Calculated properties

crystal & case & method & remark & result \\
\hline
Si(100)-(2×1):H with one H on each dimer atom & etch step (*Si)Si(OH)3 + H2O(g) + NH3(g) → *SiH + NH3(g) + Si(OH)4(g) (H2O breaking the last Si-Si back bond, with NH3 as the proton's relay; once the site has reacted with 2 H2O), in-plane supercell area: 1.18 nm2 & RPBE//r2SCAN+rVV10 & r2SCAN+rVV10 missed its lab check on barriers & activation energy E$_{a}$, referenced to the adsorbed state 0.92 eV; transition-state energy relative to the separated reactants 0.47 eV; reverse barrier from the adsorbed products 1.80 eV; overall activation barrier including product desorption (maximum energy increase from any state to a subsequent one) 0.92 eV \\
methylated a-SiO$_{2}$ representing SiOCH, with surface densities of 2.8 nm⁻² for Si-CH$_{3}$ and 1.4 nm⁻² for OH & reaction FC6H4NH2 → C6H5FN* + H* (by N-H scission, opening one of the surface's Si-O bonds), 1.45 nm² periodic slab model & optB88-vdW//r2SCAN+rVV10 & r2SCAN+rVV10 missed its lab check on barriers; one patch of a glass that a learned potential made; the slab may have a lower form & activation energy E$_{a}$ referenced to the adsorbed state 1.59 eV; transition-state energy relative to the separated reactants 0.45 eV \\
β-phase Si$_{3}$N$_{4}$(0001) covered by 6.0 OH and 6.0 NH per nm² & reaction OH* + Hacac → acac* + H2O (Hacac = acetylacetone (enol)), 1.50 nm² periodic slab model & rev-vdW-DF2//r2SCAN+rVV10 & r2SCAN+rVV10 missed its lab check on barriers; the slab has a lower form & activation energy E$_{a}$ referenced to the adsorbed state 2.07 eV; transition-state energy relative to the separated reactants 1.37 eV \\
H-covered Si(001)-2×1 & reaction SiH3CH3(g) + H* → SiH2CH3* + H2(g) (exchange with a surface group; the two bonds swap partners) at a surface Ge atom next to Si, 2.36 nm² cell & rev-vdW-DF2//r2SCAN+rVV10 & not checked against measurements & forward barrier from the adsorbed state 1.83 eV; transition-state energy relative to the separated reactants 1.57 eV; overall E$_{a}$ (max. rise from any state to a later state, incl. desorption) 1.83 eV \\